Computed values

YFe3GaB (space group P6/mmm) | DFT (r2SCAN) | atomic volume: 13.7 Å^3/atom